| Crystal | Symmetry | System | Functional | Remark | Result |
|---|---|---|---|---|---|
| bare Ru(0001) slab | - | reaction [C4H9S]* + MoO2Cl2 → Cl* + [C4H9S]MoO2Cl* at a full inhibitor layer of butanethiol (bound by BuSH → C4H9S* + ½ H2; 5.7 per nm²), 1.57 nm² slab cell, gas phase at 10 Pa | transition-state theory on optB88-vdW//r²SCAN+rVV10 | not checked against measurements; from a constrained structure, not a true saddle; the separated products may be too high; the top may be a constrained point on the way into the layer; with estimated vibrations | lg(r_net / s⁻¹) per site, competing pathways excluded, T = 250 °C -20.3; lg(r_net / s⁻¹) per site, competing pathways excluded, T = 400 °C -15.9; lg(r_net / s⁻¹) per site, competing pathways excluded, T = 550 °C -13.0 |
| 4H-SiC (P63mc) doped with nitrogen to 1.3×10²¹ cm⁻³ (2.78% of the carbon sites) | - | uncharged dopants in a regular array, each on a hexagonal site next to 4 silicon atoms, r2SCAN lattice as before doping, 3m symmetry at the dopant, SOC ignored | r²SCAN | not checked against measurements; another form is close in energy, and other methods may prefer it | energy shift of the top of the valence band on doping, with the cores of the host atoms lined up -0.055 eV; Bloch spectral weight of the VB edge 95 %; VBM weight on N 0.7 %; ΔEC on doping (host-core aligned) -0.038 eV; conduction-band-edge spectral weight after doping 100 %; CBM weight on N 1.0 % |
| an O vacancy with added F near the interface of amorphous Al2O3 on amorphous InGaZn4O7 | - | 1.0 Å into the amorphous InGaZn4O7 from interface 1 | r²SCAN | one site in one model; a lower structure may be missing; not checked against measurements | F dissociation energy to interstitial F 7.0 Å into a-InGaZn4O7, EF at the VBM of a-InGaZn4O7 1.34 eV; Eb(F) referenced to F interstitial 7.0 Å inside a-InGaZn4O7, bound > 0, EF = midgap of a-InGaZn4O7 1.34 eV; F binding energy relative to interstitial F 7.0 Å into a-InGaZn4O7, positive if bound, EF at the CBM of a-InGaZn4O7 1.34 eV |
| substitutional Hf on an Ga site with added H near the amorphous HfO2/amorphous InGa3Zn2O8 interface | - | a-InGa3Zn2O8 side of interface 1, d = 2.8 Å | HSE | one site in one model; includes a wider rearrangement of the stack; not checked against measurements | H dissociation energy to interstitial H 4.9 Å into a-InGa3Zn2O8, EF at the VBM of a-InGa3Zn2O8 0.06 eV; Eb(H) referenced to H interstitial 4.9 Å inside a-InGa3Zn2O8, bound > 0, EF = midgap of a-InGa3Zn2O8 0.06 eV; H binding energy relative to interstitial H 4.9 Å into a-InGa3Zn2O8, positive if bound, EF at the CBM of a-InGa3Zn2O8 0.06 eV |
| reaction TaH2(Cp)* → TaH(Cp)* + H* on Si-terminated TaSi2(10-12) | - | - | rev-vdW-DF2 | this method missed its lab check; the surface itself rearranges | ETS − EIS, with the adsorbed reactant as initial state 0.26 eV |
| OH-terminated a-Al2O3 with 7.2 HF/nm² adsorbed (rearranged structure) | - | cell area 1.11 nm² | HSE06//r²SCAN+rVV10 | a rebuilt layer, which a real surface needn't reach; one patch of a glass that a learned potential made | highest occupied state of the slab's upper half relative to the vacuum level -8.82 eV; vacuum-referenced CBM projected on the upper half of the slab -2.23 eV |
| the gas-phase dissociation SnCp2⁻ (rearranged) → SnCp⁻ (rearranged) + Cp | - | - | ωB97M-V//ωB97X-D3(BJ) | not checked against measurements | ΔE of dissociation at 0 K 2.29 eV |
| Ti solute at the Σ7(321)[-111] STGB of fcc Ir | - | solute concentration at the boundary of 1 atom/0.83 nm² | RPBE | only its sign in r2SCAN was checked against measurements | Rice-Wang change in work of separation per solute atom, solute left in its as-cleaved position (negative if embrittling) 0.26 eV |
| isolated neutral O–K diatomic system | - | b = 0 trajectory on the lowest electronic state found, as a function of relative translational energy | scalar-relativistic MP2 | not checked against measurements | internuclear separation at closest approach for E = 1 eV 1.519 Å; internuclear separation at closest approach for E = 3 eV 1.409 Å; internuclear separation at closest approach for E = 10 eV 1.187 Å; internuclear separation at closest approach for E = 30 eV 0.967 Å; internuclear separation at closest approach for E = 100 eV 0.749 Å; internuclear separation at closest approach for E = 300 eV 0.559 Å |
| a free-standing (112) film of 8 cation layers cut from tetragonal (P42/nmc) HfO2 | - | indexed on a 3.6 × 3.6 × 5.2 Å cell, bare | r²SCAN+rVV10 | not checked against measurements; it may have no barrier to the lower form; only metastable | distance between cation planes 1 and 2, counting from the side with the higher vacuum potential 1.370 Å; distance between cation planes 2 and 3, counting from the side with the higher vacuum potential 2.070 Å; distance between cation planes 3 and 4, counting from the side with the higher vacuum potential 1.675 Å; distance between cation planes 4 and 5, counting from the side with the higher vacuum potential 1.882 Å; distance between cation planes 5 and 6, counting from the side with the higher vacuum potential 1.673 Å; distance between cation planes 6 and 7, counting from the side with the higher vacuum potential 2.076 Å |
| amorphous SiO2 film surface with an areal OH density of 4.1/nm² | - | reaction OH* + APTES → C9H22NO3Si* + H2O (APTES = (3-aminopropyl)triethoxysilane), supercell area of 1.45 nm² | ωB97M-V//r²SCAN+rVV10 | r2SCAN+rVV10 missed its lab check on barriers; a lower path may exist; one patch of a glass that a learned potential made; the slab has a lower form | ΔE‡ (from the adsorbed state) 1.66 eV; ΔETS (vs. separated reactants) -0.10 eV |
| rutile TiO2 with 1 Zr for Ti in 8 formula units | - | (110) film clamped to the lattice of RuO2, space group P1, the ideal rutile cell's axes a ≤ b | GGA-PBEsol | not checked against measurements; functionals give different space groups; for one orientation of the dopants; undoped rutile TiO2 comes out much too soft; includes local shifts around the defects | average Ti polar off-centering along a 0.027 Å; average b-axis polar displacement of titanium atoms 0.017 Å; mean polar off-centring of titanium along the c axis 0.026 Å |
| Mo on Al's site in a stack of amorphous Al2O3 between Mo(110) electrodes | - | 2.3 Å from the electrode's outer plane at interface 1, at a site bonded to 4 O, 8.9×10¹³ per cm² | GGA-PBEsol | one site in one model; the defect moves or rebonds away from this site; includes another atom's leaving its site; includes a wider rearrangement of the stack; not checked against measurements | formation energy at the electrode's Fermi level (against bcc Mo and fcc Al) 2.39 eV |
| the aqueous equilibrium [Ce(HO2)(H2O)7]³⁺ ⇌ [Ce(O2)(H2O)6]²⁺ + H2O + H⁺ | - | ligand, in any protonation state: peroxide | PBE0-D3(BJ)/SMD//B3LYP-D4 with no outer waters and a literature proton hydration energy | the same calculation in ωB97M-V/SMD missed its lab check; the method's mean absolute error on like measurements is 4.1 log units; a structure keeps a stray imaginary mode | pK_a at 25 °C -7.0 |
| PtSi | Pnma | randomly placed Pt atoms on Si sites, 3.0 per 100 lattice sites, or 6% of the Si sites | GGA-PBEsol | the perfect host distorts too | DOS at EF 0.25 states/(eV atom) |
| gaseous TiCl(NH2)3 | - | name: triamidochlorotitanium | ωB97M-V//ωB97X-D3(BJ) | - | change in cation energy upon geometry optimization from the neutral structure -1.00 eV; energy of the optimised anion relative to the vertically formed anion -0.85 eV |
| amorphous indium gallium zinc oxide with an atomic ratio of In:Ga:Zn = 1:1:2 | - | Zn atom (bonded to 5 O; 3.03 Å from the defect) at interstitial H (charge +1; as a hydroxyl; nearest metals Ga at 2.5 Å, Zn at 2.6 Å, Zn at 2.6 Å, Ga at 2.7 Å and In at 2.7 Å) | r²SCAN | not checked against measurements; a learned potential made the glass; without the cell's charged background, about 0.2 eV higher per unit of positive charge; with the core hole its sign may differ | Zn 1s binding energy shift without final-state effects, relative to the Zn average in the defect-free film 0.34 eV; initial-state Zn 1s core-level binding energy shift relative to the same atom in the defect-free structure 0.01 eV |
| gas-phase dissociation Al(vinyl)3 → Al(vinyl)2 + C2H3 | - | - | PBE0-D3(BJ)//ωB97X-D3(BJ) | not checked against measurements | bond strength (BDE, 0 K) 3.76 eV |
| amorphous indium gallium zinc oxide with an atomic ratio of In:Ga:Zn = 2:1:3 | - | O atom (bonded to 1 Ga and 2 Zn at 1.90 to 1.92 Å), undefected host, quenched structure no. 2 | LAK on r²SCAN geometries | such values missed their lab check; a learned potential made the glass | C_Q(¹⁷O) 4.49 MHz |
| isolated neutral Zn–Zr diatomic system | - | lowest-energy electronic solution found, interaction potential in units of the bare nucleus–nucleus Coulomb energy | scalar-relativistic r²SCAN | not checked against measurements; r2SCAN's free Zr atom has a configuration that isn't the lowest in CCSD(T) | screening function φ(1.6 Å) 0.00102; screening function φ(1.8 Å) 0.000502; screening function φ(2 Å) 0.000209; screening function φ(2.2 Å) 4.25e-05; screening function φ(2.4 Å) -4.74e-05; screening function φ(2.6 Å) -8.99e-05 |
| O-vacancy defect near the interface of an amorphous Al2O3 film on amorphous InGa3Zn2O8 | - | 1.9 Å from interface 1 in a-Al2O3, coordinated by 2 Al and 1 Ga | HISS | one site in one model; a metastable level in HSE06; the same calculation in HSE06 missed its lab check | Fermi level above the amorphous InGa3Zn2O8 VBM at which charge states +1 and 0 have equal formation energy 3.65 eV |
| single Cu adatom on a 1-ML pseudomorphic Cu film on Mo(110) | - | - | RPBE | not checked against measurements; it's partly embedded in the top layer; the added element's arrangement is assumed | activation energy for adatom hopping along the easiest direction 0.250 eV; energy barrier for the exchange mechanism with a surface atom 0.281 eV |
| methylated silica glass (SiCOH) with three Si atoms per methyl group (simulation cell Si30C10O55H30) | - | one Kr atom, bottleneck of one cell, d(center–nearest atom) = 1.52 Å in the unperturbed host, guest–host d_min = 2.78 Å for Kr···H | transition-state theory on r²SCAN+rVV10 | not checked against measurements; the glass is a bond-switching model; uncertain by an order of magnitude or more; a real film may be far more permeable | base-10 logarithm of the gas permeability of that cell in mol/(m·s·Pa) at 25 °C in the dilute limit -15.7; base-10 logarithm of the gas permeability of that cell in mol/(m·s·Pa) at 200 °C in the dilute limit -15.0; base-10 logarithm of the gas permeability of that cell in mol/(m·s·Pa) at 400 °C in the dilute limit -14.6 |
| gas-phase reaction NiO → Ni + O | - | - | PBE0-D3(BJ) | not checked against measurements; a ground state's spin is unsure | reaction enthalpy ΔrH at T = 298 K 346.0 kJ mol⁻¹; reaction entropy at 298 K and 1 bar 107 J/(mol K) |